DFT results

Calculations on the reaction Si-CH3 + H2 → Si-H + CH4 of one molecule with one Si-CH3 bond in hydrogenated amorphous silicon carbonitride (a-SiCN:H, 39 at.% H, Si36N22C28H54 cell) (one typical bond, r = 1.87 Å, θ(Si–C–X) = 107°/111°/115°, nearest neighbors of attacked Si: 2 N and 2 C, of leaving C: 3 H and 1 Si) with r2SCAN+rVV10 (remark: the glass is a bond-switching model) yield a theoretical Eg (Γ point, unreacted cell without the molecule) of 3.78 eV, a theoretical Γ-point band gap of the supercell in the pre-reaction complex of 3.79 eV, a theoretical Eg(Γ) at the transition state of 3.74 eV and a theoretical HOMO–LUMO gap of the product cell at Γ of 3.79 eV. Calculations on perovskite SrTiO3 with 1 La_Sr and 1 Li_Sr substitutions in 8 formula units (lowest arrangement found, stress-free, space group Amm2, pseudocubic axes a ≤ b ≤ c, single domain at 0 K and fixed strain) with r2SCAN+rVV10 with PBEsol's Born charges and ε∞ (remark: this method missed its lab check; the cell is polar, so this may be a frozen ferroelectric's response; omits the quantum motion that keeps real SrTiO3 non-polar) yield a min. principal dielectric constant (static) of 49.0, an intermediate principal static dielectric constant of 84.1 and a static relative permittivity εr (maximum principal value) of 147.